First-principles data

| compound | symmetry | case | method | lowest zone-center optical phonon frequency (negative if imaginary) [1/cm] |
|---|---|---|---|---|
| wurtzite aluminum antimonide | P6₃mc | [0001] axis strained by -2.25%, remaining dimensions unchanged | r²SCAN | 46.38 |